First-principles data

Within r²SCAN+rVV10, a short-circuited Pd(001)/PbZr0.5Ti0.5O3(001)/Pd(001) capacitor with a tetragonal P4mm film (film thickness 17 cation planes ending in (Zr,Ti)O2, alloy treated as ordered, fcc Pd matched to the film, single-domain model with abrupt interfaces) (remark: not checked against measurements) is found to have a ratio of the out-of-plane polarization in the middle of the film to that of the bulk of 91 %.

a hexagonal wurtzite Al0.67Sc0.33N(0001) slab between the Ti-terminated (111) surfaces of two TiN electrodes shorted together (8 cation planes thick, ordered alloy with zigzag chains of the minority cation, rock-salt TiN strained to the film, abrupt single-domain model, Pt replacing the metal in the electrode's first plane at the top interface, P pointing away from the top interface) was studied in r²SCAN+rVV10 (remark: not checked against measurements; the electrode is strained by up to 5.6%; an electrode reconstructed), where its ratio of the out-of-plane polarization in the middle of the film to that of the bulk equals 101 %.